We ran DFT (LDA) on ordered Mg0.25Cd0.75Te0.5S0.25Se0.25 [Pm] and found that its mean electron effective mass is 0.10 m_e.
We ran DFT-PBEsol on ordered Cd0.375Mg0.625S0.75Se0.25 [P3m1] and found that its mean electron effective mass is 0.20 m_e.
We ran SCAN on zinc-blende cadmium(II) telluride and found that its mean electron effective mass is 0.08 m_e. When it is measured, the electron mass is 0.1 m_e (zincblende, 300 K).
We ran DFT-HSE06 on ordered Sc0.625In0.375N [R-3m] and found that its mean electron effective mass is 0.59 m_e.